Relaxed structures from a DFT study of a free-standing (112) film of 8 cation layers cut from tetragonal (P42/nmc) HfO2; indexed on a 3.6 × 3.6 × 5.2 Å cell, with 1 H2O taken up on each face per 36 Å² cell

They can include metastable forms, forms that only their symmetry keeps from distorting, and reference structures, such as a clean host or a free molecule. Many lattices were held, and may come from another functional. Learned potentials proposed many of the starting structures, and made any amorphous part.

A film (4 H, 16 Hf and 34 O atoms), relaxed in r2SCAN+rVV10:
54
Lattice="5.0421 0 0 0 7.2123 0 0 0 31.5" pbc="T T F"
H 1.664 4.171 6.982
H 1.895 1.802 7.556
O 2.085 3.627 7.649
O 1.871 0.909 7.941
O 3.921 5.727 9.245
Hf 2.723 0.229 9.53
Hf 2.682 4.087 9.467
O 1.502 5.811 9.61
O 3.643 2.203 9.702
O 1.173 3.63 10.793
Hf 0.09 5.696 10.981
O 1.387 0.698 11.15
O 3.936 0.144 11.334
Hf 4.873 2.161 11.336
O 3.757 4.198 11.442
O 1.066 5.623 12.777
O 3.532 2.115 12.893
Hf 2.422 0.384 12.99
Hf 2.454 4.033 13.11
O 1.029 2.448 13.157
O 3.452 5.912 13.454
O 1.126 0.301 14.581
O 3.689 3.828 14.756
Hf 4.95 5.858 14.832
Hf 4.973 2.245 14.871
O 3.686 0.655 15.02
O 1.199 4.242 14.99
O 1.168 2.096 16.483
O 3.721 5.72 16.513
Hf 2.453 0.505 16.634
Hf 2.431 4.104 16.668
O 1.169 6.135 16.744
O 3.653 2.45 16.919
O 0.937 4.051 18.051
O 3.554 0.303 18.345
Hf 4.979 5.929 18.392
Hf 4.946 2.368 18.512
O 1.015 0.636 18.609
O 3.595 4.338 18.727
O 1.242 5.765 20.059
Hf 2.357 0.588 20.166
O 1.419 2.606 20.17
O 3.913 2.052 20.353
Hf 2.616 4.266 20.522
O 3.7 6.333 20.708
O 1.129 0.547 21.802
O 4.028 4.152 21.892
Hf 0.207 2.522 21.972
Hf 0.166 5.876 22.035
O 1.405 4.236 22.257
O 4.405 1.842 23.566
O 4.609 6.334 23.853
H 4.429 0.948 23.95
H 4.186 5.789 24.518
